At the revTPSS level, ordered GaSe0.75S0.25 in P6_3mc, no. 186 (remark: doubtful: it includes the strain energy of another functional's geometry) shows a formation energy per atom of -0.58 eV atom⁻¹. According to LDA, CdInGaTe4 in I-4, no. 82 (remark: doubtful: it includes the strain energy of another functional's geometry) has a formation energy per atom of -0.32 eV atom⁻¹. At the PBEsol level, Pd4Ge in Cmmm shows a formation energy per atom of -0.33 eV atom⁻¹. At the HSE06 level, InLaCuGa2 in I-4m2, no. 119 (remark: doubtful: it includes the strain energy of another functional's geometry) shows a formation energy per atom of -0.54 eV atom⁻¹.